First-principles data

isolated neutral Cu–Ga atom pair, most stable electronic state found, E = 0 for the dissociated atoms; scalar-relativistic MP2 (remark: not checked against measurements); E_int at R = 1.6 Å 3.530 eV; E_int at R = 1.8 Å -0.254 eV; E_int at R = 2 Å -1.707 eV
isolated neutral Br–Rh atom pair, most stable electronic state found, E = 0 for the dissociated atoms; scalar-relativistic Hartree-Fock (remark: not checked against measurements); E_int at R = 0.9 Å 294.2 eV; E_int at R = 1 Å 183.6 eV; E_int at R = 1.1 Å 114.7 eV; E_int at R = 1.2 Å 72.59 eV; E_int at R = 1.3 Å 46.19 eV; E_int at R = 1.4 Å 29.48 eV
an isolated pair of neutral P and I atoms, lowest electronic state found, relative to the separate atoms; scalar-relativistic PBE0 (remark: not checked against measurements); E_int at R = 1.2 Å 67.84 eV; E_int at R = 1.3 Å 45.86 eV; E_int at R = 1.4 Å 30.15 eV; E_int at R = 1.5 Å 19.07 eV; E_int at R = 1.6 Å 11.41 eV; E_int at R = 1.8 Å 2.712 eV
isolated neutral S–Xe atom pair, most stable electronic state found, E = 0 for the dissociated atoms; scalar-relativistic r²SCAN (remark: not checked against measurements); E_int at R = 0.25 Å 9001.3 eV; E_int at R = 0.3 Å 6001.2 eV; E_int at R = 0.35 Å 4066.5 eV; E_int at R = 0.4 Å 2853.5 eV; E_int at R = 0.45 Å 2075.7 eV; E_int at R = 0.5 Å 1559.7 eV
an isolated pair of neutral Mg and P atoms, lowest electronic state found, relative to the separate atoms; scalar-relativistic MP2 (remark: not checked against measurements); E_int at R = 0.4 Å 874.3 eV; E_int at R = 0.45 Å 674.4 eV; E_int at R = 0.5 Å 522.3 eV; E_int at R = 0.6 Å 295.1 eV; E_int at R = 0.7 Å 173.4 eV; E_int at R = 0.8 Å 107.6 eV
isolated neutral Ge–Pt atom pair, most stable electronic state found, E = 0 for the dissociated atoms; scalar-relativistic Hartree-Fock (remark: not checked against measurements; lacks spin-orbit coupling, which matters here); E_int at R = 1.6 Å 9.654 eV; E_int at R = 1.8 Å 1.941 eV; E_int at R = 2 Å -0.670 eV
isolated neutral H–Cl atom pair, most stable electronic state found, E = 0 for the dissociated atoms; scalar-relativistic LDA (remark: not checked against measurements); E_int at R = 0.6 Å 30.66 eV; E_int at R = 0.7 Å 14.47 eV; E_int at R = 0.8 Å 5.201 eV; E_int at R = 0.9 Å -0.051 eV; E_int at R = 1 Å -2.938 eV; E_int at R = 1.1 Å -4.420 eV
isolated neutral Ne–Sc atom pair, most stable electronic state found, E = 0 for the dissociated atoms; scalar-relativistic PBE0 (remark: not checked against measurements); E_int at R = 0.125 Å 10495.7 eV; E_int at R = 0.15 Å 7669.8 eV; E_int at R = 0.2 Å 4431.1 eV; E_int at R = 0.25 Å 2768.6 eV; E_int at R = 0.3 Å 1851.4 eV; E_int at R = 0.35 Å 1312.0 eV
an isolated pair of neutral V and Te atoms, lowest electronic state found, relative to the separate atoms; scalar-relativistic MP2 (remark: not checked against measurements); E_int at R = 0.4 Å 3662.1 eV; E_int at R = 0.45 Å 2660.6 eV; E_int at R = 0.5 Å 1966.0 eV; E_int at R = 0.6 Å 1076.4 eV; E_int at R = 0.7 Å 627.2 eV; E_int at R = 0.8 Å 392.4 eV
isolated neutral Br–Pb atom pair, most stable electronic state found, E = 0 for the dissociated atoms; scalar-relativistic PBE0 (remark: not checked against measurements; lacks spin-orbit coupling, which matters here); E_int at R = 1.1 Å 162.8 eV; E_int at R = 1.2 Å 106.5 eV; E_int at R = 1.3 Å 70.46 eV; E_int at R = 1.4 Å 46.65 eV; E_int at R = 1.5 Å 30.56 eV; E_int at R = 1.6 Å 19.54 eV
isolated neutral Br–Sn atom pair, most stable electronic state found, E = 0 for the dissociated atoms; scalar-relativistic ωB97M-V (remark: not checked against measurements); E_int at R = 1.3 Å 57.88 eV; E_int at R = 1.4 Å 38.24 eV; E_int at R = 1.5 Å 24.75 eV; E_int at R = 1.6 Å 15.40 eV; E_int at R = 1.8 Å 4.498 eV; E_int at R = 2 Å -0.532 eV
isolated neutral Sc–Y atom pair, most stable electronic state found, E = 0 for the dissociated atoms; scalar-relativistic MP2 (remark: not checked against measurements); E_int at R = 1.5 Å 15.88 eV; E_int at R = 1.6 Å 10.17 eV; E_int at R = 1.8 Å 3.428 eV; E_int at R = 2 Å 0.655 eV; E_int at R = 2.2 Å -0.269 eV
isolated neutral Co–Ta atom pair, most stable electronic state found, E = 0 for the dissociated atoms; scalar-relativistic MP2 (remark: not checked against measurements); E_int at R = 0.3 Å 10745.1 eV; E_int at R = 0.35 Å 7104.3 eV; E_int at R = 0.4 Å 4786.3 eV; E_int at R = 0.8 Å 376.2 eV; E_int at R = 0.9 Å 211.8 eV
isolated neutral H–Ar atom pair, most stable electronic state found, E = 0 for the dissociated atoms; scalar-relativistic MP2 (remark: not checked against measurements); E_int at R = 2 Å 0.436 eV; E_int at R = 2.2 Å 0.238 eV; E_int at R = 2.4 Å 0.124 eV; E_int at R = 2.6 Å 0.060 eV
isolated neutral Ne–Zn atom pair, most stable electronic state found, E = 0 for the dissociated atoms; scalar-relativistic MP2 (remark: not checked against measurements); E_int at R = 1.6 Å 3.580 eV; E_int at R = 1.8 Å 1.862 eV; E_int at R = 2 Å 1.026 eV; E_int at R = 2.2 Å 0.575 eV; E_int at R = 2.4 Å 0.319 eV; E_int at R = 2.6 Å 0.172 eV
isolated neutral Zn–Hf atom pair, most stable electronic state found, E = 0 for the dissociated atoms; scalar-relativistic Hartree-Fock (remark: not checked against measurements; lacks spin-orbit coupling, which matters here); E_int at R = 1.6 Å 14.43 eV; E_int at R = 1.8 Å 7.494 eV; E_int at R = 2 Å 3.966 eV; E_int at R = 2.2 Å 2.150 eV; E_int at R = 2.4 Å 1.206 eV; E_int at R = 2.6 Å 0.698 eV
isolated neutral Ti–Xe atom pair, most stable electronic state found, E = 0 for the dissociated atoms; scalar-relativistic r²SCAN (remark: not checked against measurements; r2SCAN's free Ti atom has a configuration that isn't the lowest in CCSD(T)); E_int at R = 1.6 Å 20.96 eV; E_int at R = 1.8 Å 10.32 eV; E_int at R = 2 Å 4.940 eV; E_int at R = 2.2 Å 2.270 eV; E_int at R = 2.4 Å 0.981 eV; E_int at R = 2.6 Å 0.384 eV
isolated neutral C–Br atom pair, most stable electronic state found, E = 0 for the dissociated atoms; scalar-relativistic Hartree-Fock (remark: not checked against measurements); E_int at R = 0.4 Å 879.0 eV; E_int at R = 0.45 Å 632.5 eV; E_int at R = 0.5 Å 466.4 eV; E_int at R = 0.6 Å 271.2 eV; E_int at R = 0.7 Å 168.5 eV; E_int at R = 0.8 Å 107.2 eV
isolated neutral Ne–Br atom pair, most stable electronic state found, E = 0 for the dissociated atoms; scalar-relativistic LDA (remark: not checked against measurements); E_int at R = 0.15 Å 11552.3 eV; E_int at R = 0.2 Å 6722.4 eV; E_int at R = 0.25 Å 4273.8 eV; E_int at R = 0.3 Å 2806.5 eV; E_int at R = 0.35 Å 1906.3 eV; E_int at R = 0.4 Å 1336.8 eV
an isolated pair of neutral Si and Sr atoms, lowest electronic state found, relative to the separate atoms; scalar-relativistic MP2 (remark: not checked against measurements); E_int at R = 2 Å 2.663 eV; E_int at R = 2.2 Å 1.243 eV; E_int at R = 2.4 Å -0.197 eV; E_int at R = 2.6 Å -0.956 eV
isolated neutral Ar–Br atom pair, most stable electronic state found, E = 0 for the dissociated atoms; scalar-relativistic ωB97M-V (remark: not checked against measurements); E_int at R = 0.2 Å 11556.9 eV; E_int at R = 0.25 Å 7070.3 eV; E_int at R = 0.3 Å 4598.6 eV; E_int at R = 0.35 Å 3165.6 eV; E_int at R = 0.4 Å 2283.6 eV; E_int at R = 0.45 Å 1673.4 eV
isolated neutral Sr–W atom pair, most stable electronic state found, E = 0 for the dissociated atoms; scalar-relativistic CCSD(T) (remark: not checked against measurements; lacks spin-orbit coupling, which matters here); E_int at R = 1.8 Å 6.857 eV; E_int at R = 2 Å 3.056 eV; E_int at R = 2.4 Å 0.400 eV; E_int at R = 2.6 Å -0.445 eV; E_int at R = 2.8 Å -0.873 eV
isolated neutral F–Fe atom pair, most stable electronic state found, E = 0 for the dissociated atoms; scalar-relativistic ωB97M-V (remark: not checked against measurements); E_int at R = 0.125 Å 11316.2 eV; E_int at R = 0.15 Å 8186.4 eV; E_int at R = 0.2 Å 4647.7 eV; E_int at R = 0.25 Å 2883.4 eV; E_int at R = 0.3 Å 1923.9 eV; E_int at R = 0.35 Å 1346.8 eV
isolated neutral K–Xe atom pair, most stable electronic state found, E = 0 for the dissociated atoms; scalar-relativistic Hartree-Fock (remark: not checked against measurements); E_int at R = 0.25 Å 10533.7 eV; E_int at R = 0.3 Å 6884.3 eV; E_int at R = 0.35 Å 4649.8 eV; E_int at R = 0.4 Å 3277.3 eV; E_int at R = 0.45 Å 2396.6 eV; E_int at R = 0.5 Å 1803.8 eV
isolated neutral As–Ta atom pair, most stable electronic state found, E = 0 for the dissociated atoms; scalar-relativistic Hartree-Fock (remark: not checked against measurements; lacks spin-orbit coupling, which matters here); E_int at R = 1.6 Å 14.37 eV; E_int at R = 1.8 Å 4.852 eV; E_int at R = 2 Å 0.875 eV; E_int at R = 2.2 Å -0.589 eV
isolated neutral Cd–In atom pair, most stable electronic state found, E = 0 for the dissociated atoms; scalar-relativistic MP2 (remark: not checked against measurements); E_int at R = 1.6 Å 21.06 eV; E_int at R = 1.8 Å 9.022 eV; E_int at R = 2 Å 3.730 eV; E_int at R = 2.2 Å 1.379 eV; E_int at R = 2.4 Å 0.344 eV; E_int at R = 2.6 Å -0.056 eV
an isolated pair of neutral Cr and Pb atoms, lowest electronic state found, relative to the separate atoms; scalar-relativistic MP2 (remark: not checked against measurements; less sure, as one determinant describes the pair poorly); E_int at R = 0.5 Å 2532.8 eV
isolated neutral Cl–Ba atom pair, most stable electronic state found, E = 0 for the dissociated atoms; scalar-relativistic ωB97M-V (remark: not checked against measurements); E_int at R = 1.2 Å 83.84 eV; E_int at R = 1.3 Å 57.02 eV; E_int at R = 1.4 Å 38.76 eV; E_int at R = 1.5 Å 25.90 eV; E_int at R = 1.6 Å 16.89 eV; E_int at R = 1.8 Å 5.872 eV
isolated neutral O–Tc atom pair, most stable electronic state found, E = 0 for the dissociated atoms; scalar-relativistic ωB97M-V (remark: not checked against measurements); E_int at R = 0.45 Å 938.3 eV; E_int at R = 0.5 Å 696.7 eV; E_int at R = 0.6 Å 385.7 eV; E_int at R = 0.7 Å 209.0 eV; E_int at R = 0.8 Å 113.0 eV; E_int at R = 0.9 Å 61.04 eV
isolated neutral Se–Nb atom pair, most stable electronic state found, E = 0 for the dissociated atoms; scalar-relativistic ωB97M-V (remark: not checked against measurements); E_int at R = 1.3 Å 46.56 eV; E_int at R = 1.4 Å 28.99 eV; E_int at R = 1.5 Å 17.16 eV; E_int at R = 1.6 Å 9.181 eV; E_int at R = 1.8 Å 0.295 eV; E_int at R = 2 Å -3.316 eV
isolated neutral K–Sr atom pair, most stable electronic state found, E = 0 for the dissociated atoms; scalar-relativistic MP2 (remark: not checked against measurements); E_int at R = 0.9 Å 214.3 eV; E_int at R = 1 Å 144.3 eV; E_int at R = 1.1 Å 100.9 eV; E_int at R = 1.2 Å 72.19 eV; E_int at R = 1.3 Å 51.33 eV; E_int at R = 1.4 Å 37.34 eV
neutral Ar atom interacting with a second neutral Ar atom in vacuum, most stable electronic state found, E = 0 for the dissociated atoms; scalar-relativistic ωB97M-V (remark: the same calculation in r2SCAN missed its lab check on noble gases' repulsion below 80 eV); E_int at R = 0.45 Å 1033.8 eV; E_int at R = 0.5 Å 783.6 eV; E_int at R = 0.6 Å 484.5 eV; E_int at R = 0.7 Å 323.1 eV; E_int at R = 0.8 Å 216.9 eV; E_int at R = 0.9 Å 143.7 eV